Calculated properties

When TeO2 in P-1 is calculated with r2SCAN+rVV10, the layer height h from lowest to highest nucleus is 2.66 Å, the d_interlayer (bulk) is 4.64 Å and the distance of closest approach between atoms of different layers is 2.83 Å.